Computed values

Si–N bond cleavage in the silicon nitride cluster model Si(NHSiH$_{3}$)(NH$_{2}$)$_{2}$-NH$_{2}$ by HF with H$_{3}$PO$_{4}$ in aqueous solution, associative mechanism, 3 additional explicit waters, preformed etchant complex at 1 mol/L
functional: ωB97M-V/C-PCM//B3LYP-D4
remark: this method missed its lab check
Gibbs energy of the fourth transition state relative to the separated reactants (Si-O breaks and H transfer, 25 °C): -9.3 kJ/mol
Gibbs energy of the fourth intermediate relative to the separated reactants (adduct, 25 °C): -71.3 kJ/mol
Gibbs energy of the fifth transition state relative to the separated reactants (Si-N breaks, 25 °C): -45.1 kJ/mol
Gibbs energy of the product complex relative to the separated reactants (25 °C): -97.8 kJ/mol